First-principles data

A Cl atom (bonded to Nb; Cl-Nb 2.33 Å; one of 4 alike) of intact adsorbed NbCl5 on Si(100)-(2×1), with one H on each dimer atom (coverage 0.85 per nm²) was studied in r2SCAN+rVV10, where its height h above the top non-H atom of the adsorbate-free slab equals 3.2 Å.